Computed values

HfZrO4 (Pc), Ta_Hf-Ga_Hf, polar orthorhombic phase, Hf and Zr in alternate (001) planes, charge -1, spin 1/2, about C1 symmetry, nucleus: O with 1 Ta at 2.04 Å, 1 Zr at 2.13 Å and 1 Hf at 2.15 Å, 2.04 Å from the atom with the most spin / r2SCAN on HSE06 geometries (remark: in a test radical the isotropic part was over 25% off the all-electron value) / Fermi contact hyperfine coupling a_iso of ¹⁷O: -0.04 MHz / anisotropic ¹⁷O hyperfine coupling constant b (A∥ = a + 2b): -3.10 MHz
MgO (Fm-3m), Fe on Mg's site, charge +2, spin 2, about D4h symmetry, nucleus: O with 1 Fe at 2.09 Å and 5 Mg at 2.11 to 2.16 Å, 2.09 Å from the atom with the most spin, mean of 2 alike / HSE / Fermi contact hyperfine coupling a_iso of ¹⁷O: -14.1 MHz / anisotropic ¹⁷O hyperfine coupling constant b (A∥ = a + 2b): -4.61 MHz / eQV_zz/h at the ¹⁷O nucleus: -2.04 MHz / asymmetry parameter of the electric-field-gradient (EFG) tensor: 0.00 / spin-up minus spin-down electron count in the atom's Voronoi cell: 0.137 electrons / s-projected spin magnetization within the atom's PAW sphere: 0.007 electrons
alpha-quartz GeO2 (P3121), vacancy of Ge next to interstitial H, charge 0, spin 1/2, about C1 symmetry, nucleus: O with 1 O at 1.45 Å and 1 Ge at 1.81 Å, part of the defect, 2.93 Å from the atom with the most spin / r2SCAN on HSE06 geometries (remark: in a test radical the isotropic part was over 25% off the all-electron value) / Fermi contact hyperfine coupling a_iso of ¹⁷O: -0.15 MHz / anisotropic ¹⁷O hyperfine coupling constant b (A∥ = a + 2b): -0.51 MHz
baddeleyite (ZrO2), Ta_Zr-Sc_Zr, charge +1, spin 1/2, about C1 symmetry, nucleus: O with 3 Zr at 2.06 to 2.16 Å, 2.75 Å from the atom with the most spin / DD-PBE0 on HSE06 geometries / Fermi contact hyperfine coupling a_iso of ¹⁷O: -5.61 MHz / anisotropic ¹⁷O hyperfine coupling constant b (A∥ = a + 2b): -6.81 MHz / eQV_zz/h at the ¹⁷O nucleus: 0.70 MHz / spin-up minus spin-down electron count in the atom's Voronoi cell: 0.039 electrons
monoclinic Ga2O3, Si_Ga-Li_Ga, charge +1, spin 1, on the Ga site with 4 O at a mean 1.84 Å and the Ga site with 4 O at a mean 1.84 Å, about C1 symmetry, nucleus: O with 3 Ga at 1.85 to 2.00 Å, 4.93 Å from the atom with the most spin / PBEsol on HSE06 geometries / Fermi contact hyperfine coupling a_iso of ¹⁷O: -11.9 MHz / anisotropic ¹⁷O hyperfine coupling constant b (A∥ = a + 2b): -15.4 MHz / eQV_zz/h at the ¹⁷O nucleus: 2.37 MHz / spin-up minus spin-down electron count in the atom's Voronoi cell: 0.191 electrons
zincite (ZnO), V_O-Na_Zn, charge 0, spin 1/2, about Cs symmetry, nucleus: O with 4 Zn at 1.93 to 2.01 Å, 3.24 Å from the atom with the most spin, mean of 2 alike / PBEsol on HSE06 geometries (remark: this charge is never the stable one) / Fermi contact hyperfine coupling a_iso of ¹⁷O: -20.2 MHz / anisotropic ¹⁷O hyperfine coupling constant b (A∥ = a + 2b): -4.19 MHz / eQV_zz/h at the ¹⁷O nucleus: -0.79 MHz / spin-up minus spin-down electron count in the atom's Voronoi cell: 0.030 electrons
baddeleyite-type HfO2, Zr_Hf-C_O, charge +1, spin 1/2, on the O site with 3 Hf at a mean 2.08 Å, about C1 symmetry, nucleus: O with 2 Hf at 2.04 to 2.13 Å and 1 Zr at 2.10 Å, 2.74 Å from the atom with the most spin / PBEsol on HSE06 geometries / Fermi contact hyperfine coupling a_iso of ¹⁷O: -4.95 MHz / anisotropic ¹⁷O hyperfine coupling constant b (A∥ = a + 2b): -4.40 MHz / eQV_zz/h at the ¹⁷O nucleus: 0.42 MHz / spin-up minus spin-down electron count in the atom's Voronoi cell: 0.035 electrons
α-Al2O3 (R-3c), Ga on Al's site next to a vacancy of Al, charge -1, spin 1, about C1 symmetry, nucleus: O with 4 Al at 1.86 to 2.01 Å, 2.5 Å from the atom with the most spin / PBEsol on HSE06 geometries / Fermi contact hyperfine coupling a_iso of ¹⁷O: -4.88 MHz / anisotropic ¹⁷O hyperfine coupling constant b (A∥ = a + 2b): -10.3 MHz / spin-up minus spin-down electron count in the atom's Voronoi cell: 0.127 electrons
bixbyite Y2O3, Bi_Y, charge -1, spin 1/2, on the Y site with 6 O at a mean 2.28 Å, about C3 symmetry, nucleus: O with 4 Y at 2.25 to 2.33 Å, 4.44 Å from the atom with the most spin, mean of 3 alike / PBEsol on HSE06 geometries (remark: this charge is never the stable one) / Fermi contact hyperfine coupling a_iso of ¹⁷O: -1.15 MHz / anisotropic ¹⁷O hyperfine coupling constant b (A∥ = a + 2b): -0.24 MHz / eQV_zz/h at the ¹⁷O nucleus: -0.78 MHz / spin-up minus spin-down electron count in the atom's Voronoi cell: 0.003 electrons
anatase (TiO2), Sc_Ti, charge 0, spin 1/2, about C2v symmetry, nucleus: O with 3 Ti at 1.92 to 2.00 Å, 2.69 Å from the atom with the most spin, mean of 4 alike / PBEsol on HSE06 geometries (remark: a lower, rearranged state exists) / Fermi contact hyperfine coupling a_iso of ¹⁷O: -7.26 MHz / anisotropic ¹⁷O hyperfine coupling constant b (A∥ = a + 2b): -10.6 MHz / eQV_zz/h at the ¹⁷O nucleus: -1.13 MHz / spin-up minus spin-down electron count in the atom's Voronoi cell: 0.067 electrons
α-quartz SiO2 (P3221), Al on Si's site next to interstitial K, charge +1, spin 1/2, about C1 symmetry, nucleus: O with 1 Si at 1.63 Å, 1 Al at 1.75 Å and 1 K at 2.87 Å, 2.37 Å from the atom with the most spin / PBEsol on HSE06 geometries (remark: HSE06, which gave the structure, may spread the hole too far) / Fermi contact hyperfine coupling a_iso of ¹⁷O: -17.2 MHz / anisotropic ¹⁷O hyperfine coupling constant b (A∥ = a + 2b): -49.5 MHz / eQV_zz/h at the ¹⁷O nucleus: 4.97 MHz / spin-up minus spin-down electron count in the atom's Voronoi cell: 0.316 electrons
tetragonal HfSiO4 (I41/amd), Si_Hf-Si_Hf, charge -1, spin 1/2, about C1 symmetry, nucleus: O with 2 Si at 1.66 to 1.67 Å and 1 Hf at 2.31 Å, 1.67 Å from the atom with the most spin / DD-PBE0 on HSE06 geometries (remark: this charge is never the stable one) / Fermi contact hyperfine coupling a_iso of ¹⁷O: -37.8 MHz / anisotropic ¹⁷O hyperfine coupling constant b (A∥ = a + 2b): -6.30 MHz / eQV_zz/h at the ¹⁷O nucleus: -4.85 MHz / spin-up minus spin-down electron count in the atom's Voronoi cell: 0.037 electrons
monoclinic InGaZnO4 (P2/m), F_i-Li_Zn, Ga and Zn ordered in rows, charge +1, spin 3/2, about C1 symmetry, nucleus: O with 1 Ga at 1.89 Å and 2 Zn at 2.00 to 2.02 Å, 5.77 Å from the atom with the most spin / DD-PBE0 on HSE06 geometries / Fermi contact hyperfine coupling a_iso of ¹⁷O: -19.7 MHz / anisotropic ¹⁷O hyperfine coupling constant b (A∥ = a + 2b): -26.2 MHz / eQV_zz/h at the ¹⁷O nucleus: -6.73 MHz / spin-up minus spin-down electron count in the atom's Voronoi cell: 0.476 electrons
tetragonal ZrSiO4 (I41/amd), H_i-Al_Si, charge -1, spin 1/2, about C1 symmetry, nucleus: O with 1 Si at 1.61 Å and 2 Zr at 2.17 to 2.19 Å, 2.17 Å from the atom with the most spin / PBEsol on HSE06 geometries (remark: this charge is never the stable one) / Fermi contact hyperfine coupling a_iso of ¹⁷O: 4.54 MHz / anisotropic ¹⁷O hyperfine coupling constant b (A∥ = a + 2b): -1.03 MHz / spin-up minus spin-down electron count in the atom's Voronoi cell: 0.028 electrons
hexagonal La2O3 (P-3m1), Co_La, charge -1, spin 3/2, about C3v symmetry, nucleus: O with 5 La at 2.41 to 2.82 Å, 3.55 Å from the atom with the most spin, mean of 3 alike / PBEsol on HSE06 geometries / Fermi contact hyperfine coupling a_iso of ¹⁷O: -0.38 MHz / anisotropic ¹⁷O hyperfine coupling constant b (A∥ = a + 2b): -0.44 MHz / eQV_zz/h at the ¹⁷O nucleus: 1.31 MHz / spin-up minus spin-down electron count in the atom's Voronoi cell: 0.005 electrons